First-principles data

Formula; Symmetry; System; Functional; Remark; Result
Au2B2La; I4/mmm; on the lattice of LaCo2B2; GGA-PBEsol; -; (ρλ)_c 9.225 10⁻¹⁶ Ω m²
CNb2; P-3m1; -; GGA-PBEsol; -; (ρλ)_c 18.20 10⁻¹⁶ Ω m²
α′-Ag3In; Pm-3m; -1% biaxial strain in the (001) plane; r²SCAN; -; (ρλ)_c 9.441 10⁻¹⁶ Ω m²
CaCu2Si2; I4/mmm; -; r²SCAN; -; (ρλ)_c 9.900 10⁻¹⁶ Ω m²
LaMo2B2; I4/mmm; -; GGA-PBEsol; -; (ρλ)_c 58.63 10⁻¹⁶ Ω m²
C3Nb2Ta; P-3m1; on the lattice of Hf2TaC3; r²SCAN; -; (ρλ)_c 9.017 10⁻¹⁶ Ω m²
rutile IrO2; -; -1.2% biaxial strain in the (001) plane; GGA-PBEsol; -; "(ρλ)_c 14.77 10⁻¹⁶ Ω m²; E_strained − E_unstrained 4.622 meV per atom; avg. in-plane stress (+ = tension) -6.023 GPa"
hexagonal CW; P-6m2; -; r²SCAN; -; (ρλ)_c 31.98 10⁻¹⁶ Ω m²
AgIn3; P-6m2; -; r²SCAN; -; (ρλ)_c 9.105 10⁻¹⁶ Ω m²
P2Rh2Sr; I4/mmm; -; GGA-PBEsol; -; (ρλ)_c 15.01 10⁻¹⁶ Ω m²
Ga3Nb; I4/mmm; on the lattice of NbAl3; r²SCAN; doubtful; (ρλ)_c 42.96 10⁻¹⁶ Ω m²
Ge2TaTi; P4/mmm; -; GGA-PBEsol; -; (ρλ)_c 9.037 10⁻¹⁶ Ω m²
α-Ti; P63/mmc; at 4.5 GPa; GGA-PBEsol; -; (ρλ)_c 9.401 10⁻¹⁶ Ω m²
N2NbTa; P4/mmm; on the lattice of TaNbC2; r²SCAN; -; (ρλ)_c 5.346 10⁻¹⁶ Ω m²
TiNb2Ru3; P4/mmm; -; r²SCAN; -; (ρλ)_c 6.986 10⁻¹⁶ Ω m²
ε-H2Ti; -; -; DFT-LDA; -; (ρλ)_c 14.38 10⁻¹⁶ Ω m²
Al3CuPt; P3m1; -; GGA-PBEsol; -; (ρλ)_c 19.39 10⁻¹⁶ Ω m²
Al3Cu2; P-3m1; -; r²SCAN; -; (ρλ)_c 15.40 10⁻¹⁶ Ω m²
CsCl-type RuZr; -; +3% biaxial strain in the (001) plane, other dimensions held; GGA-PBE; -; "(ρλ)_c 19.02 10⁻¹⁶ Ω m²; E_strained − E_unstrained 38.92 meV per atom; avg. in-plane stress (+ = tension) 11.43 GPa"
C15 TaV2; Fd-3m; +3% biaxial strain in the (001) plane, other dimensions held; GGA-PBEsol; -; "(ρλ)_c 7.751 10⁻¹⁶ Ω m²; E_strained − E_unstrained 34.72 meV per atom; avg. in-plane stress (+ = tension) 11.80 GPa"
LaCu2Si2; I4/mmm; -; r²SCAN; -; (ρλ)_c 14.87 10⁻¹⁶ Ω m²
Ag2BC2; I4/mmm; -; r²SCAN; -; (ρλ)_c 298.9 10⁻¹⁶ Ω m²
hcp Zn; P63/mmc; -; GGA-PBEsol; -; (ρλ)_c 7.307 10⁻¹⁶ Ω m²
C15 HfZn2; Fd-3m; +1.6% biaxial strain in the (001) plane, other dimensions held; GGA-PBEsol; -; "(ρλ)_c 11.07 10⁻¹⁶ Ω m²; E_strained − E_unstrained 7.022 meV per atom; avg. in-plane stress (+ = tension) 4.267 GPa"
CuSn3; P4/mmm; -; GGA-PBEsol; -; (ρλ)_c 8.427 10⁻¹⁶ Ω m²
AgAu; P3m1; -; GGA-PBEsol; -; (ρλ)_c 11.70 10⁻¹⁶ Ω m²
L12 LaPd3; -; -1.2% biaxial strain in the (001) plane; r²SCAN; -; "(ρλ)_c 18.52 10⁻¹⁶ Ω m²; E_strained − E_unstrained 2.542 meV per atom; avg. in-plane stress (+ = tension) -1.977 GPa"
AlB2-type B2Hf; P6/mmm; at 10 GPa; GGA-PBEsol; -; (ρλ)_c 23.11 10⁻¹⁶ Ω m²
AuCu3-type In3Y; Pm-3m; -4.5% biaxial strain in the (001) plane, other dimensions held; GGA-PBEsol; -; "(ρλ)_c 12.69 10⁻¹⁶ Ω m²; E_strained − E_unstrained 52.99 meV per atom; avg. in-plane stress (+ = tension) -8.591 GPa"
3R-CaSi2; -; at 4 GPa; GGA-PBEsol; -; (ρλ)_c 32.54 10⁻¹⁶ Ω m²
Al2CaGa2; P-3m1; -; GGA-PBEsol; -; (ρλ)_c 21.71 10⁻¹⁶ Ω m²
NTa; P63/mmc; -; GGA-PBEsol; -; "(ρλ)_c 16.50 10⁻¹⁶ Ω m²; energy relative to the WC-type phase 210.2 meV per atom"